1. Fe5Ta4Ti (P4/mmm, tetragonal): r²SCAN (remark: doubtful) calculated electronic band gap 0.0 eV
2. Pd2GdP2 (I4/mmm, tetragonal): HSE06 calculated electronic band gap 0.0 eV
3. RuAlMo4N2 (P-6m2, hexagonal), -1% uniaxial strain along [11-20]: PBEsol calculated electronic band gap 0.0 eV
4. SnPt4Sr2GeSi2 (P-4m2, tetragonal): TASK calculated electronic band gap 0.0 eV
5. In5Sb3As2 (C2, monoclinic): HSE06 calculated electronic band gap 0.3 eV; vs observed: InAs0.4Sb0.6 (alloy, F-43m): optical gap 0.1 eV (298 K, approximate composition of gap minimum; may be raised by Moss-Burstein shift, optical absorption)
6. MgCa2Si2S7 (P-42_1m, tetragonal): HSE06 calculated electronic band gap 4.1 eV
7. PN2F5 (Immm, orthorhombic): evGW@r2SCAN calculated electronic band gap 14.3 eV
8. In3AlGa2P3Sb3 (P31m), P31m order with 67% unlike pairs: HSEsol calculated electronic band gap 0.6 eV